{"formula": "LaCuSb", "sg": "P6_3/mmc, no. 194", "xc": "HSE06", "remark": "doubtful: it includes the strain energy of another functional's geometry", "formation energy [eV per atom]": -0.99}
{"formula": "Y2Sn", "sg": "P4/nmm", "xc": "rMS-RPBEl", "formation energy [eV per atom]": -0.68}
{"formula": "AuCu5", "sg": "P-62m, no. 189", "xc": "PET-MAD-S 1.6 (machine-learned potential)", "formation energy [eV per atom]": 0.00}
{"formula": "Hf6CO2", "sg": "P-31m, no. 162", "xc": "PBEsol", "formation energy [eV per atom]": -1.42}
{"formula": "HfIr7", "sg": "Fm-3m, no. 225", "xc": "r2SCAN", "formation energy [eV per atom]": -0.43}
{"formula": "TaTiSi", "sg": "P-62m, no. 189", "xc": "OFR2", "formation energy [eV per atom]": -0.62}
{"formula": "BaTl2Se2O8", "sg": "R-3m, no. 166", "xc": "HSE06", "formation energy [eV per atom]": -1.26}
{"formula": "Sr2PtAl", "sg": "R3m, no. 160", "xc": "HSE06", "remark": "doubtful: it includes the strain energy of another functional's geometry", "formation energy [eV per atom]": -0.70}
{"formula": "CaFeNiSi2", "sg": "F222, no. 22", "xc": "HSE06", "remark": "doubtful: it includes the strain energy of another functional's geometry", "formation energy [eV per atom]": -0.30}
{"formula": "MgSrCaFeO6", "sg": "F-43m, no. 216", "xc": "HSE06", "remark": "doubtful: it includes the strain energy of another functional's geometry", "formation energy [eV per atom]": -1.66}
{"formula": "Zr2AlC MAX phase", "xc": "vdW-DF3-opt1", "formation energy [eV per atom]": -0.74}
{"formula": "Ti4AuIn3", "sg": "P4/mmm, no. 123", "xc": "SCAN+rVV10", "remark": "doubtful: it includes the strain energy of another functional's geometry", "formation energy [eV per atom]": -0.40}
{"formula": "TaAg3Al2", "sg": "P6_3/mmc, no. 194", "xc": "PBEsol", "formation energy [eV per atom]": 0.05}
{"formula": "ordered ZnSe0.5Te0.5", "sg": "R3m, no. 160", "case": "R3m order with 38% unlike pairs", "xc": "PBEsol", "formation energy [eV per atom]": -0.51}
{"formula": "ordered NbSe0.5S0.5", "sg": "Cm, no. 8", "xc": "SevenNet-l3i5 (machine-learned potential)", "formation energy [eV per atom]": -0.71}
{"formula": "Sn2Pt3S5Se5", "sg": "P3m1, no. 156", "xc": "rev-vdW-DF2", "formation energy [eV per atom]": -0.42}
{"formula": "VMoPd8", "sg": "P4/m", "xc": "r2SCAN", "formation energy [eV per atom]": -0.15}
{"formula": "Mg2Pd6B", "sg": "Fm-3m, no. 225", "xc": "LDA", "remark": "doubtful: it includes the strain energy of another functional's geometry", "formation energy [eV per atom]": -0.63}
{"formula": "titanium(IV) telluride", "sg": "P6_3/mmc, no. 194", "xc": "vdW-DF3-opt1", "formation energy [eV per atom]": -0.60, "observed": "TiTe2 (P-3m1): formation enthalpy -50.9 kcal/mol"}
{"formula": "barium titanium trisulfide", "sg": "P4mm, no. 99", "xc": "RPA@r2SCAN", "remark": "doubtful: it includes the strain energy of another functional's geometry", "formation energy [eV per atom]": -1.92}
{"formula": "CaGa2Te4", "sg": "Cccm", "xc": "LDA", "remark": "doubtful: it includes the strain energy of another functional's geometry", "formation energy [eV per atom]": -0.65}
{"formula": "TaPt6Ge", "sg": "P4/mmm, no. 123", "xc": "PET-MAD-S 1.6 (machine-learned potential)", "formation energy [eV per atom]": -0.49}
{"formula": "LiLuPtGe", "sg": "F-43m", "xc": "r2SCAN", "formation energy [eV per atom]": -0.89}
{"formula": "Mo5Cu2", "sg": "C2/m", "xc": "HSE06", "remark": "doubtful: it includes the strain energy of another functional's geometry", "formation energy [eV per atom]": 0.39}